With DFT (r2SCAN), we obtain for In2SnTeO8 in Cmmm, No. 65 a hole effective mass along the a axis of 1.3 m_0, an effective hole mass along the crystallographic c axis of 2.1 m_0 and a hole effective mass along b of 2.4 m_0.

With r²SCAN+rVV10, we obtain for K2NaAlSb2 in Ibam, No. 72 an effective hole mass along the crystallographic c axis of 0.81 m_0, a hole effective mass along the a axis of 2.3 m_0 and a hole effective mass along b of 33 m_0.

With r²SCAN+U, we obtain for Cs2Co2Mo3O12 in P212121 a hole effective mass along b of 22 m_0.

With DFT (r2SCAN), we obtain for Cs2MnH6 in P63mc, No. 186 a hole effective mass in the ab plane of 7.9 m_0 and an effective hole mass along the crystallographic c axis of 8.7 m_0.

Calculations on Cs2CdFe3F12 in C2/m with r²SCAN+U yield a hole effective mass along the a axis of 13 m_0 and a hole effective mass along b of 37 m_0.

Calculations on Mg2SiO4 in Cmc21, No. 36 with DFT (r2SCAN) yield a hole effective mass along the a axis of 0.78 m_0, an effective hole mass along the crystallographic c axis of 8.8 m_0 and a hole effective mass along b of 29 m_0.

Calculations on C24H28F10N2O6 in P-1, No. 2 with r²SCAN+rVV10 yield an effective hole mass along the crystallographic c axis of 6.8 m_0.

With DFT (r2SCAN), we obtain for Sr2Ru3O10 in P-1 a hole effective mass at 3° from the c axis of 1.4 m_0 and a m* of holes at 3° from the a-axis of 3.3 m_0.